Simulation summary

Task: estimate the PBEsol+DMFT result for Nb₂Se₃Te (space group P6̄m2).
Answer: max. long-lived d moment (PM state) 0.302 μ_B, highest instantaneous on-site magnetic moment of the d electrons 1.754 μ_B and QP mass enhancement 1.186

Task: estimate the mTASK result for B₄N₂AsP (space group Pm) (under 4.5 GPa).
Answer: DOS near E_F (about ±0.2 eV) 0.013 states/eV per atom

Q: What does HSE06 give for Ge₃Si₂C (space group P3m1)?
A: The wavenumber of the lowest-lying optical phonon at the Brillouin zone centre (negative if imaginary) is 75.90 cm^-1.

Q: What does PBEsol on HSE06 bands + spin-orbit coupling give for InSc₃N₄ (space group P4/mmm) (uniaxially strained by +1.5% along [001]) (remark: doubtful)?
A: The electron mobility along the stress direction at 300 K is 0.079 cm²/(V s) and the hole mobility along the stress direction at 300 K is 15.26 cm²/(V s).

Q: What does HSE06 give for CuNiPtHf (space group Pmmm) (remark: without LO-TO splitting)?
A: The highest-frequency Γ mode without LO–TO splitting is 217 cm^-1.

Task: estimate the PBEsol result for TiMo5 (space group C2/m).
Answer: calculated VBM–CBM gap 0.00 eV

Q: What does LDA give for TiIrPt2 (space group P4/mmm)?
A: The formation energy per atom is -0.84 eV/atom.

Task: estimate the HSE12s result for La3YO (space group Pm-3m) (at 0.5 GPa) (remark: without LO-TO splitting).
Answer: highest-frequency Γ mode without LO–TO splitting 267 cm^-1

Task: estimate the HSE06 result for In3AlSb4 (space group I-42m) (remark: without LO-TO splitting).
Answer: highest-frequency Γ mode without LO–TO splitting 303 cm^-1

Task: estimate the r2SCAN result for V₂TiZrN₂ (space group Pm).
Answer: formation energy per atom -1.16 eV/atom

Q: What does SevenNet-l3i5 (machine-learned potential) give for PtLa₂CaO (space group P4/mmm) (remark: without LO-TO splitting)?
A: The highest-frequency Γ mode without LO–TO splitting is 302 cm^-1.

Q: What does r2SCAN give for Mg2STe (space group I-42d)?
A: The cell volume per atom is 27.6 Å^3/atom.

Task: estimate the r2SCAN result for cadmium silicon diphosphide chalcopyrite ([100] axis strained by +1.5%, remaining dimensions unchanged).
Answer: E(ε) − E(0) 1.866 meV/atom and uniaxial stress σ (positive in tension) 1.866 GPa

Q: What does r2SCAN give for Bi₂Ca₄O (space group I4/mmm) (remark: without LO-TO splitting)?
A: The highest-frequency Γ mode without LO–TO splitting is 317 cm^-1.

Q: What does WC give for AlZrHf₂ (space group P4/mmm)?
A: The DOS near E_F (about ±0.2 eV) is 0.763 states/eV per atom and the ⟨v_F⟩ is 2.858 10⁵ m/s.

Q: What does PBEsol give for AlSr₂O₃H (space group I4mm) (under biaxial strain of +3% in the (110) plane) (remark: without LO-TO splitting)?
A: The highest-frequency Γ mode without LO–TO splitting is 852 cm^-1.

Task: estimate the PET-MAD-S 1.6 (machine-learned potential) result for GaLa₂Te (space group R3̄m) (remark: without LO-TO splitting).
Answer: highest-frequency Γ mode without LO–TO splitting 122 cm^-1

Q: What does MACE-MPA-0 (machine-learned potential) give for TaIrPdNi (space group I-4m2)?
A: The C44 is 125.7 GPa, the Poisson's ratio from the Hill-averaged bulk and shear moduli is 0.314, the polycrystalline P-wave velocity is 4.916 km/s, the v_t (polycrystal) is 2.562 km/s and the Debye temperature from elastic constants is 350.6 K.

Task: estimate the GW (G0W0@r²SCAN) result for ReLi₃O₄ (space group I4̄2m).
Answer: calculated smallest valence-to-conduction band gap at the same k-point 2.611 eV

Task: estimate the HISS+SOC result for ZnRu₃ (space group I4/mmm).
Answer: DOS near E_F (about ±0.2 eV) 0.767 states/eV per atom and ⟨v_F⟩ 5.425 10⁵ m/s

Task: estimate the CAM-B3LYP result for PtSnTiS₆ (space group P3m1) (applied [11̄00]–[112̄0] shear of +3.6%) (remark: doubtful: the k-points may have missed a band edge, or a crossing of bands).
Answer: calculated VBM–CBM gap 3.50 eV

Task: estimate the HSE06 result for Ni₆Ru₃WMo₂ (space group C2/m) (-3.6% equibiaxial strain in (001), other strain components zero).
Answer: DOS near E_F (about ±0.4 eV) 0.504 states/eV per atom, E(ε) − E(0) 76.59 meV/atom and avg. in-plane stress (+ = tension) -30.55 GPa

Task: estimate the HSE06 result for Zn₃MnSe₄ (space group P4̄2m).
Answer: calculated VBM–CBM gap 2.49 eV

Q: What does HSE12 give for Zn₂NbMg (space group Fm3̄m)?
A: The wavenumber of the lowest-lying optical phonon at the Brillouin zone centre (negative if imaginary) is 148.6 cm^-1.